Calculated properties

- InGaZnO4 in the amorphous state, O atom (bonded to 2 Ga and 1 Zn; 2.96 Å from the defect) at an O vacancy holding one H (charge +1; as H on metal; the missing O was bonded to 1 In, 1 Ga and 2 Zn; nearest metals Ga at 1.9 Å, In at 2.3 Å, Zn at 2.6 Å, Zn at 3.1 Å and In at 3.6 Å): DFT-r2SCAN (remark: such values missed their lab check; a learned potential made the glass; includes a lasting rearrangement of the glass; the sign means little, as η is near 1) ¹⁷O C_Q 4.12 MHz, EFG tensor asymmetry 0.91